DFT results

Within DFT (PBEsol), SnLaP2 in P4/mmm (remark: doubtful: the cell and its end members may not have kept one structure) is found to have an energy of mixing ΔE_mix (reference states: SnP and LaP, both in space group Fm-3m) of 151.8 meV/atom.